Compound  Space group  experiment  Functional  Remark  Formation energy from the elements [eV atom⁻¹]
Mg3BeN2O  P4/mmm  -  MACE-MPA-0 (machine-learned potential)  -  -1.39
Ti₂Ru₄Ni₂B  I4/mmm  -  DFT (r2SCAN)  -  -0.44
PbO2  I41/amd  PbO2 (plattnerite, P42/mnm): formation enthalpy -277.4 kJ/mol (298.15 K)  hybrid DFT (HSE06)  -  -0.69
Sc₉Al₃SO₂  P3̄m1  -  DFT (LDA)  doubtful: it includes the strain energy of another functional's geometry  -1.42
chalcopyrite-type CuPN₂  -  -  RPA@r²SCAN  -  -0.21
CuAuNiSn2  P3m1  -  DFT (LDA)  doubtful: it includes the strain energy of another functional's geometry  -0.12
TaAsS  P4/nmm  -  DFT (r2SCAN)  -  -0.31
La₄Co₂Cu  R3̄m  -  WC  -  0.06
La₃In₂Ge₄  C2/m  -  PET-OMAD-S (machine-learned potential)  -  -0.62
ZrAlGe  Cmcm  -  DFT (PBEsol)  -  -0.60
Mg₂ScPd₃  P4/mmm  -  hybrid DFT (HSE06)  doubtful: it includes the strain energy of another functional's geometry  -0.94
Hf₄FeIr₃  I4/mmm  -  rev-vdW-DF2  doubtful: it includes the strain energy of another functional's geometry  -0.80